With r²SCAN, we obtain for CsMg2Cd2As3 (P4mm) a reciprocal of the direction-averaged inverse hole effective mass of 0.429 m0.
With LDA, we obtain for Sb2Se2BrCl (Cm) a reciprocal of the direction-averaged inverse hole effective mass of 0.560 m0, a max. Γ phonon freq. (computed cell) of 232.8 cm-1 and a mixing energy relative to SbSeCl and SbSeBr in the P63mc structure of 1.927 meV/atom.
With mBJ, we obtain for SrSnTeO6 (P312) (remark: doubtful) a reciprocal of the direction-averaged inverse hole effective mass of 6.121 m0.
Calculations on ScBiSb2Te6 (R3m) with LDA yield a reciprocal of the direction-averaged inverse hole effective mass of 0.119 m0.
Calculations on PbCdSe2 (P-4m2) with r²SCAN (remark: doubtful) yield a reciprocal of the direction-averaged inverse hole effective mass of 0.762 m0.
Calculations on KLaTi2O6 (Imm2) with PBEsol (remark: doubtful) yield a reciprocal of the direction-averaged inverse hole effective mass of 2.450 m0.
Calculations on Cs2CaTeS (Ima2) with PBEsol yield a reciprocal of the direction-averaged inverse hole effective mass of 1.014 m0 and a max. Γ phonon freq. (computed cell) of 290.3 cm-1.
With mBJ, we obtain for Be4TeO3 (Amm2) a reciprocal of the direction-averaged inverse hole effective mass of 0.242 m0 and a median energy of optical excitations of 7.192 eV.
Calculations on Cs2Au2HfSe3S (P1) with OFR2 (remark: doubtful) yield a reciprocal of the direction-averaged inverse hole effective mass of 0.719 m0.
With vdW-DF3-opt1, we obtain for Cs2GaScO4 (P2/m) a reciprocal of the direction-averaged inverse hole effective mass of 0.874 m0.
With LAK, we obtain for InAlN2 (P3m1) (+1.5% uniaxial strain along [0001], other dimensions held) a reciprocal of the direction-averaged inverse hole effective mass of 0.524 m0, a strain energy Es of 2.945 meV/atom and a uniaxial tensile stress (negative in compression) of 5.206 GPa.
With r²SCAN, we obtain for In2GaAl2As5 (I-4m2) a reciprocal of the direction-averaged inverse hole effective mass of 0.158 m0.
Calculations on HgZn2SSe2 (P3m1) with r²SCAN yield a reciprocal of the direction-averaged inverse hole effective mass of 0.209 m0.
Calculations on RbAuSe2O8 (P-1) with r²SCAN yield a reciprocal of the direction-averaged inverse hole effective mass of 2.554 m0 and a max. Γ phonon freq. (computed cell) of 969.7 cm-1.
Calculations on Na2CdZn3AlGaO8 (P1) with HSE06 (remark: doubtful) yield a reciprocal of the direction-averaged inverse hole effective mass of 1.248 m0.
With LDA, we obtain for Sb4Se3 (Pnma) a reciprocal of the direction-averaged inverse hole effective mass of 0.159 m0.
With PBEsol, we obtain for CsTl2InBr4 (P2/m) (remark: doubtful) a reciprocal of the direction-averaged inverse hole effective mass of 0.373 m0.
With r²SCAN, we obtain for Bi2InSbSe6 (Pm) a reciprocal of the direction-averaged inverse hole effective mass of 0.772 m0, a max. Γ phonon freq. (computed cell) of 201.0 cm-1 and a mixing energy relative to BiSbSe3 and BiInSe3 in the P21/m structure of 7.731 meV/atom.
Calculations on SrGa2SiN4 (I-42m) with TASK yield a reciprocal of the direction-averaged inverse hole effective mass of 1.509 m0.
Calculations on PbCd3Se2S2 (C2) with LAK yield a reciprocal of the direction-averaged inverse hole effective mass of 1.218 m0.
With PBEsol, we obtain for KAgAlGaS4 (I-4) a reciprocal of the direction-averaged inverse hole effective mass of 2.048 m0, a max. Γ phonon freq. (computed cell) of 435.8 cm-1 and a mixing energy relative to KAgGa2S4 and KAgAl2S4 in the I-42m structure of 0.985 meV/atom.
With PBEsol, we obtain for NaAg2ScCl6 (R3) (remark: doubtful) a reciprocal of the direction-averaged inverse hole effective mass of 2.039 m0.
With PBEsol, we obtain for SrMg5As4 (P-3m1) a reciprocal of the direction-averaged inverse hole effective mass of 0.199 m0, a Hill shear modulus of 29.66 GPa, a VRH Young's modulus of 75.16 GPa, a C11 of 97.50 GPa and a C12 of 43.30 GPa.
With HISS+SOC, we obtain for Pb4S3Se (Pmmm) (remark: doubtful: the gap is so narrow that the bands may be inverted) a reciprocal of the direction-averaged inverse hole effective mass of 0.071 m0.